slab of Si(110) whose top-layer atoms are each capped with one H, etch step (*Si)(*SiH)2Si• + CH3F(g) → (*Si)(*SiH)2SiF + CH3(g) (the dangling bond taking F from CH3F), 1.25 nm² surface cell by HSE06-D3(BJ)//r2SCAN+rVV10 (remark: its k-points omit Γ, so the gap may be too wide) -> vacuum-aligned lowest unoccupied level of the product slab, free of gaseous products -3.18 eV
monoclinic HfO$_{2}$($\bar{1}$11), initially bare, with O replaced by 2 Br at 3.1 per nm², recoil ejection of HfBr2 from the surface, outward normal recoil on the HfBr$_{2}$ moiety as a whole, bridging ligands shared with neighbours included, surface coordination 4 Hf-O/3 Br-Hf, Hf 2.50 Å down from the highest atom, 1.31 nm² surface cell, 0 K by r2SCAN molecular dynamics (remark: not checked against measurements) -> estimated final outward KE of escaped HfBr$_{3}$O following a recoil of 31.95 eV 3.03 eV, estimated final outward KE of escaped HfBr$_{3}$O following a recoil of 33.71 eV 3.87 eV
pristine Cu(111), band of the bend of CH bonded to two C and Ru (mixed with the C-C stretch of CH bonded to two C and Ru; the 3rd highest in wavenumber of 6 such; 2 modes per cell) at the reacting site after the step RuCp2 → Ru(C5H5)* + C5H5*, cell area 0.9 nm² by rev-vdW-DF2 (remark: such values missed their lab check in r2SCAN+rVV10; the product may have lower forms) -> mean harmonic wavenumber weighted by IR intensity 1034 1/cm
diamond-cubic Ge, Bi at a substitutional site adjacent to S at a substitutional site (BiGe–SGe), at the measured lattice, charge -1, atom: Ge with 1 S at 2.27 Å and 3 Ge at 2.42 to 2.49 Å, 2.3 Å from the defect by HSE06 ΔSCF on r2SCAN geometries (remark: such values missed their lab check; one k-point can split like atoms by about 0.3 eV) -> change in germanium 2p binding energy from its perfect-crystal value 0.19 eV
otherwise H-terminated Ge(001)-(2×1), reaction Si2H6(g) → SiH3* + SiH3* (dissociative adsorption; SiH3 goes to the Ge atom and SiH3 to the Sn atom) at neighbouring atoms of two dimers in one row (bare Ge and bare Sn), 2.56 nm² surface cell by HSE06-D3(BJ)//r2SCAN+rVV10 (remark: not checked against measurements) -> binding energy before reaction (negative if bound) -0.66 eV, reaction energy relative to the separated reactants -2.21 eV
exchange reaction TaBr$_{5}$(g) + SiH$_{2}$I$_{2}$(g) → TaBr$_{4}$I(g) + SiH$_{2}$BrI(g) by transition-state theory with Eckart tunneling on ωB97M-V//ωB97X-D3(BJ) (remark: not checked against measurements) -> log10 k at 100 °C (high-pressure limit, k in cm³ molecule⁻¹ s⁻¹) -25.2, log10 k at 200 °C (high-pressure limit, k in cm³ molecule⁻¹ s⁻¹) -23.3, log10 k at 300 °C (high-pressure limit, k in cm³ molecule⁻¹ s⁻¹) -22.0, log10 k at 400 °C (high-pressure limit, k in cm³ molecule⁻¹ s⁻¹) -21.0
the aqueous cleavage of the Ge-O bond of GeF3-OSi(OH)3 (a cluster model of a silicate of Ge) by HF2⁻, 3 further explicit waters, etchant at 1 mol/L, associative path by r2SCAN-D4/SMD//B3LYP-D4 (remark: this method missed its lab check; the change with temperature is unreliable) -> log₁₀(k$_{TST}$/s⁻¹) per bond (80 °C, [etchant] = 1 M) 7.0
reactant complex of the gas-phase reaction Ru(C2H5)Cp(CO)2 + Si(NH2)(OSiH3)3 → Ru(NH2)Cp(CO)2 + Si(OSiH3)3(CH2CH3), singlet; second reactant: a molecular model of an amino group on oxide; surface modeled: silicon oxynitride by ωB97X-D3(BJ) -> Si-C bond distance (bond that forms during the reaction) 5.50 Å, Mayer bond order for the silicon–carbon bond established in the course of the reaction 0.00
4H-SiC, B dopant on a Si site adjacent to a Mg dopant on a Si site (BSi–MgSi), lowest-energy configuration for each charge state by r2SCAN meta-GGA (remark: the spin is unsure; not checked against measurements) -> (0/-) level relative to the valence band maximum 0.38 eV, rate of change with pressure of E$_{T}$ − E$_{V}$ for the (0/-1) level 1 meV/GPa, linear pressure coefficient of E$_{CBM}$ − ε(0/-1) 1 meV/GPa
HfZrO4 in Pc, Al on Hf's site next to interstitial H, polar orthorhombic phase, Hf and Zr in alternate (001) planes, charge -1, spin 1/2, about C1 symmetry, nucleus: O with 2 Hf at 2.13 to 2.26 Å and 2 Zr at 2.15 to 2.21 Å, 2.21 Å from the atom with the most spin by PBEsol on HSE06 geometries (remark: this charge is never the stable one; the sign means little, as η is near 1) -> ¹⁷O nuclear quadrupole coupling e²Qq/h 0.98 MHz
the gas-phase dissociation LaH(NMe2)2⁻ → La(NMe2)2 + H⁻ by ωB97M-V//ωB97X-D3(BJ) (remark: not checked against measurements) -> reaction energy for dissociation at 0 K 2.54 eV
vacant O site in amorphous In–Ga–Zn oxide (In:Ga:Zn = 3:2:1) by DD-PBE0 + transition-state theory with r2SCAN prefactors (remark: a learned potential made the glass; not checked against measurements) -> σ$_{Ea}$ of the defect diffusion coefficient over samples, charge +2, 100 to 400 °C 0.24 eV